First-principles data

Compound & Symmetry & Theory & Result & experimental value \\
\hline
In₃MoO₆ & R3 & r2SCAN+U & calculated density 7.05 g cm⁻³; formation energy ΔEcp relative to the most competing phases 32 meV per atom & - \\
Mn₂IrAl & Pm & r2SCAN meta-GGA & calculated density 9.74 g cm⁻³; formation energy ΔEcp relative to the most competing phases 75 meV per atom; cohesive energy 4.77 eV atom⁻¹; density of states at the Fermi level 0.49 per eV per atom & - \\
GdSc₄Fe₅ & P4/m & r2SCAN meta-GGA & calculated density 5.71 g cm⁻³; formation energy ΔEcp relative to the most competing phases 215 meV per atom; cohesive energy 4.25 eV atom⁻¹; density of states at the Fermi level 0.98 per eV per atom & - \\
Ag₃Ga₂P₃ & Cmc2₁ & r2SCAN+rVV10 & calculated density 6.27 g cm⁻³; formation energy ΔEcp relative to the most competing phases 225 meV per atom; cohesive energy 3.32 eV atom⁻¹ & - \\
K3CuSb2 & P21 & r2SCAN meta-GGA & calculated density 3.37 g cm⁻³; formation energy ΔEcp relative to the most competing phases 52 meV per atom; cohesive energy 2.35 eV atom⁻¹ & - \\
Al3RhO6 & P21/c & r2SCAN+rVV10 & calculated density 4.70 g cm⁻³; formation energy ΔEcp relative to the most competing phases 68 meV per atom; cohesive energy 6.11 eV atom⁻¹ & - \\
C2N2Se2 & P212121 & r2SCAN+rVV10 & calculated density 2.88 g cm⁻³; formation energy ΔEcp relative to the most competing phases 598 meV per atom; cohesive energy 4.49 eV atom⁻¹ & - \\
Ag₂CdO₄ & I4₁/a & r2SCAN meta-GGA & calculated density 7.52 g cm⁻³; formation energy ΔEcp relative to the most competing phases -17 meV per atom; cohesive energy 3.05 eV atom⁻¹ & - \\
MgPdV2O6 & C2/m & r2SCAN+U & calculated density 4.22 g cm⁻³; formation energy ΔEcp relative to the most competing phases 83 meV per atom; density of states at the Fermi level 0.12 per eV per atom & - \\
BeGa₂GeN₄ & Pmn2₁ & r2SCAN meta-GGA & calculated density 5.60 g cm⁻³; formation energy ΔEcp relative to the most competing phases 19 meV per atom; cohesive energy 4.75 eV atom⁻¹ & - \\
InSnSiN3 & Cc & r2SCAN+rVV10 & calculated density 6.62 g cm⁻³; formation energy ΔEcp relative to the most competing phases 213 meV per atom; cohesive energy 4.58 eV atom⁻¹ & - \\
NiZr₂O₅ & P2₁/c & r2SCAN+U & calculated density 5.99 g cm⁻³; formation energy ΔEcp relative to the most competing phases 59 meV per atom & - \\
Ge2Sb & R-3m & r2SCAN meta-GGA & calculated density 5.25 g cm⁻³; formation energy ΔEcp relative to the most competing phases 56 meV per atom; cohesive energy 3.38 eV atom⁻¹ & - \\
Ca₂SCl₂ & R3̄m & r2SCAN+rVV10 & calculated density 2.38 g cm⁻³; formation energy ΔEcp relative to the most competing phases 21 meV per atom; cohesive energy 4.68 eV atom⁻¹ & - \\
CsCl-type RuSi & Pm-3m & r2SCAN meta-GGA & calculated density 8.67 g cm⁻³; formation energy ΔEcp relative to the most competing phases 10 meV per atom; cohesive energy 6.13 eV atom⁻¹; density of states at the Fermi level 0.12 per eV per atom & density 8.5 g/cm³ (β, B2) \\
brookite (TiO₂) & - & r2SCAN+rVV10 & calculated density 4.15 g cm⁻³; cohesive energy 6.91 eV atom⁻¹ & density 4.133 g/cm³ (brookite); TiO2 (phase not stated): cohesive energy 6.59 eV per atom (atomization enthalpy at 298 K, from measured heats, thermochemical cycle) \\
InSn₂As & Pmmn & r2SCAN+rVV10 & calculated density 5.60 g cm⁻³; formation energy ΔEcp relative to the most competing phases 78 meV per atom; cohesive energy 3.26 eV atom⁻¹; density of states at the Fermi level 0.04 per eV per atom & - \\
ZrTa2Ge3 & P1 & r2SCAN meta-GGA & calculated density 10.60 g cm⁻³; formation energy ΔEcp relative to the most competing phases 91 meV per atom; cohesive energy 6.01 eV atom⁻¹; density of states at the Fermi level 0.19 per eV per atom & - \\
SnV₂O₄ & P2₁/c & r2SCAN+U+rVV10 & calculated density 5.34 g cm⁻³ & - \\
Sc₃Sn₄B & P1̄ & r2SCAN meta-GGA & calculated density 6.19 g cm⁻³; formation energy ΔEcp relative to the most competing phases 113 meV per atom; cohesive energy 4.41 eV atom⁻¹; density of states at the Fermi level 0.66 per eV per atom & - \\
ZnInHfN₃ & Pm & r2SCAN meta-GGA & calculated density 8.37 g cm⁻³; formation energy ΔEcp relative to the most competing phases 64 meV per atom; cohesive energy 4.85 eV atom⁻¹; density of states at the Fermi level 0.07 per eV per atom & - \\
V₂OCl₄ & C2/m & r2SCAN+U+rVV10 & calculated density 3.07 g cm⁻³; formation energy ΔEcp relative to the most competing phases 60 meV per atom; density of states at the Fermi level 0.29 per eV per atom & - \\
Ru2SiO7 & C2/c & r2SCAN+rVV10 & calculated density 5.96 g cm⁻³; formation energy ΔEcp relative to the most competing phases 77 meV per atom; cohesive energy 5.41 eV atom⁻¹ & - \\
K₂Mn₇Fe₄O₂₀(OH)₂ & C2/m & r2SCAN+U & calculated density 4.57 g cm⁻³; formation energy ΔEcp relative to the most competing phases 30 meV per atom & - \\